Computed values

We ran HSE12 on α-Bi (-1.6% (11-20) biaxial strain) and found that its theoretical band gap Eg is 0.0 eV. When unstrained Bi (R-3m) is measured, the smallest direct gap is 0.01 eV (0 K, L-point gap of a semimetal, indirect band overlap).